ZrTiGe2O8 (P2), neutral Ge vacancy (site 2 of 2), 24-atom cell / PBEsol+SOC / net spin moment of the cell 3.999 μB / largest spin moment on one atom 0.584 μB / largest orbital moment on one atom, in size 0.003 μB
Ga2S2Se (I4_1md), Hg substitutional on Ga, 1 in 12 / r2SCAN+D3(BJ) (remark: doubtful: the moment doesn't fit the electron count, so bands are partly filled on this k-mesh) / net spin moment of the cell 0.869 μB / largest spin moment on one atom 0.227 μB
In4Ga2TeSe5 (P3m1), Zn substitutional on Ga (next to 1 In and 3 Se), 1 in 6 / PBEsol+D3 (remark: doubtful) / net spin moment of the cell 0.241 μB / largest spin moment on one atom 0.017 μB
Ca2LaAgF8 (I4/mmm), neutral Ag-on-Ca antisite, 24-atom cell / DFT-r2SCAN / net spin moment of the cell 1 μB / largest spin moment on one atom 0.272 μB
Ba2OsHO6 (Cm), La substitutional on Ba, 1 in 10 / WC (remark: not the ground state) / net spin moment of the cell 5.993 μB / largest spin moment on one atom 0.764 μB
rhombohedral LaCoO3, neutral vacancy on the La sublattice, 40-atom cell / r2SCAN+rVV10 (remark: doubtful: the moment doesn't fit the electron count, so bands are partly filled on this k-mesh) / net spin moment of the cell 16.12 μB / largest spin moment on one atom 1.828 μB
ordered CdS0.375Se0.625 (P3m1), neutral vacancy on the Cd sublattice (site 1 of 8), 48-atom cell / DFT-r2SCAN (remark: doubtful: the moment doesn't fit the electron count, so bands are partly filled on this k-mesh) / net spin moment of the cell 1.167 μB / largest spin moment on one atom 0.215 μB
RbGeSbBr6 (P312), neutral F at an interstitial site, 27-atom cell / DFT-r2SCAN (remark: doubtful) / net spin moment of the cell 1 μB
TiCrIr6 (P4/mmm), Ru substitutional on Ir (site 2 of 2), 1 in 24 / DFT-PBEsol (remark: doubtful) / net spin moment of the cell 0.733 μB / largest spin moment on one atom 0.339 μB
HfSn3S6Se2 (C2/m), As substitutional on S (next to 3 Sn), 1 in 12 / N12 / net spin moment of the cell 0.990 μB / largest spin moment on one atom 0.210 μB
ScAl5N6 (P-4m2), neutral vacancy on the N sublattice (site 2 of 3), 48-atom cell / DFT-PBEsol (remark: doubtful: the cell isn't fully relaxed) / net spin moment of the cell 0.097 μB / largest spin moment on one atom 0.004 μB
HfV2MoO6 (R3), Ti substituting for V (site 1 of 2), 1 in 8 / DFT-PBEsol / net spin moment of the cell 6.999 μB / largest spin moment on one atom 1.751 μB
SrCaNI (P-6m2), neutral vacancy on the Sr sublattice, 32-atom cell / DFT-PBEsol / net spin moment of the cell 2 μB / largest spin moment on one atom 0.492 μB
NiC4N6 (P4_2/mnm), Ga substitutional on Ni, 1 in 4 / r2SCAN+rVV10 / net spin moment of the cell 5 μB / largest spin moment on one atom 1.615 μB
RbAuTe (P6_3/mmc), As substitutional on Te, 1 in 8 / B1WC (remark: doubtful) / net spin moment of the cell 0.472 μB / largest spin moment on one atom 0.057 μB
BaCa2MgSi2O8 (P-3), Fe substitutional on Si, 1 in 6 / DFT-r2SCAN / net spin moment of the cell 4 μB / largest spin moment on one atom 3.013 μB
Zr2VSe6, neutral vanadium on the Zr site in a sheet, 36-atom cell / HISS (remark: doubtful: the cells may be in different spin or electronic states, so their differences needn't come from the stated change) / net spin moment of the cell 6 μB / largest spin moment on one atom 1.887 μB
NbSeI3 (C2/c), As substitutional on Se, 1 in 8 / vdW-DF2 / net spin moment of the cell 1 μB / largest spin moment on one atom 0.371 μB
thortveitite (Sc2Si2O7) (C2/m), Zn substituting for Si, 1 in 8 / DFT-PBEsol / net spin moment of the cell 2 μB / largest spin moment on one atom 0.358 μB
VMoO5 (P4/n), Cr substitutional on vanadium, 1 in 4 / r2SCAN+rVV10 / net spin moment of the cell 5 μB
BaTiF5 (C2/c), neutral H interstitial, 42-atom cell / SCAN+rVV10 / net spin moment of the cell 5 μB / largest spin moment on one atom 0.907 μB
InN, Ag substitutional on In, 1 in 18 / DFT-r2SCAN / net spin moment of the cell 2.074 μB / largest spin moment on one atom 0.379 μB
Ga2Te5 (I4/m), Mo substitutional on Ga, 1 in 8 / DFT-PBEsol (remark: doubtful: the moment doesn't fit the electron count, so bands are partly filled on this k-mesh) / net spin moment of the cell 1.296 μB / largest spin moment on one atom 0.847 μB
Rb5H3Cl2 (C2/m), neutral vacancy on the Rb sublattice (12-fold site), 30-atom cell / DFT-PBEsol / net spin moment of the cell 1 μB / largest spin moment on one atom 0.164 μB